Computed values

rhombohedral BaNb$_{2}$O$_{11}$As$_{2}$ [#166]; r²SCAN; m$_{h}$ (∥ ab): 4.9 m_0; c-axis hole effective mass: 3.9 m_0
Ta2VB2 [P4/mbm]; r²SCAN; colour parameter L*: 77; CIE 1976 a* coordinate: 0.00; b*: 4; metric chroma C*$_{ab}$: 4
LiAg2US4 [P2/m]; r²SCAN; electric field gradient V$_{zz}$ at Li: 0.03 ×10²¹ V/m²; EFG asymmetry parameter η at the Li site: 0.46; magnitude of the Li quadrupole coupling constant: 0.029 MHz; highest Li NQR frequency: 0.015 MHz
tetragonal calcium scandium bismuth oxide (Ca$_{2}$Sc$_{4}$Bi$_{3}$O$_{2}$) [#139]; r²SCAN; mean Bader basin volume V$_{Bader}$ of Ca: 14.5 Å3; mean Bader basin volume V$_{Bader}$ of Sc: 12.2 Å3; mean Bader basin volume V$_{Bader}$ of Bi: 45.5 Å3; mean Bader basin volume V$_{Bader}$ of O: 15.1 Å3
monoclinic calcium magnesium rhodium oxide (Ca$_{2}$MgRhO$_{6}$) [#12]; r²SCAN; magnitude of the Mg quadrupole coupling constant: 1.64 MHz; highest Mg NQR frequency: 0.475 MHz; electric field gradient V$_{zz}$ at Rh: -1.28 ×10²¹ V/m²; EFG asymmetry parameter η at the Rh site: 0.33
monoclinic cesium iron telluride (Cs$_{7}$Fe$_{4}$Te$_{8}$) [#9]; r2SCAN+rVV10; maximum spin moment within an atomic sphere: 3.30 Bohr magnetons; mean spin splitting ⟨ΔE$_{s}$⟩ of the filled bands (topmost 1 eV): 0.010 eV; mean spin splitting ⟨ΔE$_{s}$⟩ of the empty bands (lowest 1 eV): 0.007 eV; ΔE (lowest non-altermagnetic order minus lowest altermagnetic order): 0.2 meV per magnetic atom
orthorhombic ZnO (zinc(II) oxide) [#61]; r²SCAN; magnitude of the O quadrupole coupling constant: 0.931 MHz; highest O NQR frequency: 0.276 MHz
hexagonal intermetallic YPd$_{2}$Zn$_{3}$ [#191]; r²SCAN; mean atoms-in-molecules (AIM) charge on Y: 1.75 e; mean atoms-in-molecules (AIM) charge on Pd: -0.88 e; mean atoms-in-molecules (AIM) charge on Zn: 0.00 e
monoclinic zinc iron vanadium oxide (Zn$_{2}$Fe$_{3}$VO$_{8}$) [#12]; r²SCAN; avg. spin mag. moment per V (own + induced): 1.71 Bohr magnetons
tetragonal CrGeNbO$_{6}$ [#102]; r2SCAN+U shifted to the HSE06 gap; energy at which direct absorption first reaches 1 per micrometre: 3.53 eV; computed optical absorption onset relative to E$_{g}$: 0.23 eV; energy at which direct absorption first reaches 10 per micrometre: 4.58 eV; direct optical absorption coefficient α at λ = 589 nm: 0.00 per μm; photovoltaic efficiency limit of a 0.5 μm film from direct optical transitions: 0.9 %
triclinic barium copper chromium oxide (BaCuCr$_{2}$O$_{8}$) [#2]; r2SCAN shifted to the HSE06 gap; energy at which direct absorption first reaches 1 per micrometre: 3.24 eV; computed optical absorption onset relative to E$_{g}$: 0.07 eV; energy at which direct absorption first reaches 10 per micrometre: 4.31 eV; direct optical absorption coefficient α at λ = 589 nm: 0.00 per μm; photovoltaic efficiency limit of a 0.5 μm film from direct optical transitions: 1.8 %
monoclinic CrPSeS$_{3}$ [#12]; r2SCAN+rVV10; paramagnetic Curie–Weiss temperature: 82 K
orthorhombic Na$_{2}$KBO$_{3}$ [#59]; r²SCAN; splitting of the top two valence bands: 0.03 eV
monoclinic C$_{4}$H$_{4}$N$_{2}$S$_{2}$ [#14]; r2SCAN+rVV10; energy above the ground-state hull: 154 meV/atom; cohesive energy E$_{c}$: 4.70 eV/atom; volumetric mass density: 1.66 g/cm³
tetragonal intermetallic FeNiPdPt [#119]; r²SCAN; Fe magnetic moment: 3.41 Bohr magnetons; Ni magnetic moment: 0.89 Bohr magnetons; Pd magnetic moment: 0.37 Bohr magnetons; Pt magnetic moment: 0.44 Bohr magnetons
rhombohedral lanthanum yttrium magnesium sulfide (La$_{3}$Y$_{3}$MgS$_{8}$) [#166]; r²SCAN; wavelength of the reflectance dip: 440 nm; dip reflectance: 7 %
tetragonal strontium zinc indium silicide (Sr$_{2}$Zn$_{4}$InSi$_{3}$) [#115]; r²SCAN; Drude plasma frequency: 4.27 eV; RMS Fermi velocity: 8.48 ×10⁵ m/s; ρλ: 26.2 ×10⁻¹⁶ Ω m²; ω$_{p}$,min: 1.31 eV; maximum plasma energy ħω_p: 5.14 eV; figure of merit ρλ along the optimal transport axis: 18.4 ×10⁻¹⁶ Ω m²
La2Fe2Si2N [C2/m]; r²SCAN; 11 component of the elastic stiffness tensor in Voigt notation: 203 GPa; 12 component of the elastic stiffness tensor in Voigt notation: 41.5 GPa; 13 component of the elastic stiffness tensor in Voigt notation: 32.8 GPa; 22 component of the elastic stiffness tensor in Voigt notation: 173 GPa; 23 component of the elastic stiffness tensor in Voigt notation: 72.5 GPa; 33 component of the elastic stiffness tensor in Voigt notation: 135 GPa
tetragonal rubidium sodium europium fluoride (Rb$_{2}$NaEuF$_{6}$) [#87]; r²SCAN; mean Bader basin volume V$_{Bader}$ of Rb: 25.9 Å3; mean Bader basin volume V$_{Bader}$ of Na: 7.9 Å3; mean Bader basin volume V$_{Bader}$ of Eu: 14.8 Å3; mean Bader basin volume V$_{Bader}$ of F: 17.1 Å3
tetragonal barium silver bismuth antimonide (Ba$_{2}$Ag$_{4}$Bi$_{3}$Sb) [#115]; r2SCAN+rVV10; V/N: 28.3 Å³ per atom
L12 Co$_{3}$Ta [#221]; r²SCAN; avg. spin mag. moment per Co (own + induced): 0.61 Bohr magnetons
orthorhombic intermetallic AgZn$_{3}$ [#59]; r²SCAN; hyperbolic bandwidth: 0.00 eV; mean imaginary dielectric constant ε₂ due to interband transitions at wavelengths of 800 to 2500 nm: 19
rhombohedral GdGaO$_{3}$ (gadolinium orthogallate) [#167]; r²SCAN; d$_{NN}$(Ga–O): 1.97 Å; d$_{NN}$(Gd–O): 2.27 Å
monoclinic intermetallic Ti$_{4}$Rh$_{2}$Zn$_{3}$ [#12]; r²SCAN; mean atoms-in-molecules (AIM) charge on Ti: 1.15 e; mean atoms-in-molecules (AIM) charge on Rh: -1.60 e; mean atoms-in-molecules (AIM) charge on Zn: -0.47 e
Ca2PdGa3Al4 [P-4m2]; r²SCAN; reflectivity for light of wavelength 450 nm: 59 %; reflectivity for light of wavelength 550 nm: 57 %; reflectivity for light of wavelength 633 nm: 49 %; reflectivity for light of wavelength 650 nm: 48 %
tetragonal intermetallic Sc$_{2}$ZrPt$_{9}$ [#123]; r²SCAN; imaginary dielectric function ε$_{2}$ (interband only) at 0.5 eV: 12; imaginary dielectric function ε$_{2}$ (interband only) at 0.75 eV: 24; imaginary dielectric function ε$_{2}$ (interband only) at 1 eV: 17; imaginary dielectric function ε$_{2}$ (interband only) at 1.25 eV: 18; imaginary dielectric function ε$_{2}$ (interband only) at 1.5 eV: 21; imaginary dielectric function ε$_{2}$ (interband only) at 2 eV: 36
rhombohedral rubidium scandium neptunium oxide (Rb$_{2}$ScNp$_{3}$O$_{12}$) [#166]; HSE; computed band gap: 0.00 eV
hexagonal intermetallic HfZrCu$_{2}$Ga$_{2}$ [#187]; r²SCAN; Fermi-level density of states: 0.22 per eV per atom
rhombohedral Cs$_{2}$CaTe$_{2}$O$_{6}$ [#166]; r²SCAN; V/N: 20.9 Å³ per atom
orthorhombic NbTl$_{5}$S$_{4}$Cl$_{2}$ [#38]; r2SCAN+rVV10 shifted to the HSE06 gap; refractive index at 589 nm for light polarized along a: 2.80; RI at 589 nm (along b): 2.68; index of refraction for c-polarized light (589 nm): 2.60
orthorhombic H$_{2}$Te$_{2}$O$_{3}$F$_{4}$ [#43]; r2SCAN+rVV10 shifted to the HSE06 gap; energy at which direct absorption first reaches 1 per micrometre: 6.15 eV; computed optical absorption onset relative to E$_{g}$: 0.00 eV; energy at which direct absorption first reaches 10 per micrometre: 6.18 eV; direct optical absorption coefficient α at λ = 589 nm: 0.00 per μm; photovoltaic efficiency limit of a 0.5 μm film from direct optical transitions: 0.0 %
rhombohedral intermetallic Y$_{3}$Rh$_{7}$Zn$_{2}$ [#166]; r²SCAN; 11 component of the elastic stiffness tensor in Voigt notation: 253 GPa; 12 component of the elastic stiffness tensor in Voigt notation: 126 GPa; 13 component of the elastic stiffness tensor in Voigt notation: 107 GPa; 33 component of the elastic stiffness tensor in Voigt notation: 282 GPa; 44 component of the elastic stiffness tensor in Voigt notation: 46.3 GPa; 14 component of the elastic stiffness tensor in Voigt notation: 13.2 GPa